Pd migration along the Σ9 (221)[1-10] symmetrical tilt grain boundary in fcc Au
functional: r2SCAN
remark: this method missed its lab check; may depend on the cell's width
activation energy in the easiest direction minus the bulk's: -0.29 eV
activation energy in the easiest direction minus the bulk's, plus the segregation energy: -0.25 eV

zirconium-alloyed rutile TiO2 containing 1 Zr in place of Ti per 8 formula units, (110) film at 0% biaxial strain, space group C2/m, the ideal rutile cell's axes a ≤ b
functional: r²SCAN+rVV10
remark: not checked against measurements; for one orientation of the dopants
lattice constant a: 4.626 Å
lattice constant b: 4.626 Å
lattice constant c: 2.992 Å
volume per formula unit: 32.01 Å³
largest deviation of a cell angle from 90°: 0.7 degrees